First-principles data

Q: What does MACE-MPA-0 (machine-learned potential) give for WC-type NW (-0.75% uniaxial strain parallel to [11-20])?
A: The lowest zone-centre optic mode frequency (negative when imaginary) is 471.5 cm⁻¹.

Task: estimate the PBE+SOC result for Al3SbAs2 (space group P3m1).
Answer: reciprocal of the direction-averaged inverse hole effective mass 0.206 mₑ

Q: What does MACE-MPA-0 (machine-learned potential) give for iridium platinum titanium silicide (IrPt₂TiSi₄) (space group Pm)?
A: The modulus of rigidity (Hill average) is 64.82 GPa, the Hill-averaged Young's modulus is 171.6 GPa, the ν_VRH is 0.323, the longitudinal sound velocity v_l (polycrystalline) is 4.926 km s⁻¹, the transverse elastic wave velocity in the polycrystal is 2.516 km s⁻¹ and the elastic-constant Debye temperature T_D is 339.9 K.

Task: estimate the DFT-PBE result for GeHfSi (space group Fdd2) (pressure: 1.5 GPa).
Answer: cell length a 5.129 angstrom, b lattice parameter 9.023 angstrom, c lattice constant 8.728 angstrom, crystallographic density D_x 9.182 g cm⁻³ and nearest-neighbor distance averaged over all atoms 2.677 angstrom